formula	system	method	remark	energy of the transition state with respect to the separated reactants [eV]	activation barrier from the adsorbed state [eV]
amorphous SiO2 with 4.1 OH per nm²	reaction [C11H19O2]* + Hf(NMe2)4 → NMe2* + [C11H19O2]Hf(NMe2)3* (Hf(NMe2)4 = tetrakis(dimethylamido)hafnium) at a full inhibitor layer of 2,2,6,6-tetramethyl-3,5-heptanedione (enol) (bound by Hthd + OH* → C11H19O2* + H2O; 1.4 per nm²), less one molecule per cell,, 1.45 nm² cell	HSE06-D3(BJ)//r²SCAN+rVV10	not checked against measurements; from a constrained structure, not a true saddle; one patch of a glass that a learned potential made; the slab has a lower form	1.07	2.23